Calculated properties

Task: estimate the HSEsol result for NaCuIn2Se4 (I-42m).
Answer: calculated VBM–CBM gap 0.97 eV

Task: estimate the HSE12 result for body-centered tetragonal In (+3% [001] uniaxial strain, lateral dimensions fixed).
Answer: calculated VBM–CBM gap 0.00 eV
Experimentally, unstrained In (I4/mmm) has a band gap of 0 eV (a metal, no gap).

Task: estimate the PBEsol+SOC result for CsCrSe2 (R-3m).
Answer: calculated VBM–CBM gap 0.80 eV

Task: estimate the DFT-PBEsol result for RuIn3 (P42/mnm).
Answer: calculated VBM–CBM gap 0.17 eV

Task: estimate the SOGGA result for HfNb6C2N5 (Imm2) (at 16 GPa).
Answer: calculated VBM–CBM gap 0.00 eV

Q: What does DFT-PBEsol give for MoFe2B4 (Immm) (-1% biaxial strain in the (001) plane)?
A: The calculated VBM–CBM gap is 0.00 eV.

Q: What does MS0 give for NbTiMoS6 (P3m1)?
A: The calculated VBM–CBM gap is 0.00 eV.

Task: estimate the PBE0 result for BaSrHgP2 (Cmc21).
Answer: calculated VBM–CBM gap 1.61 eV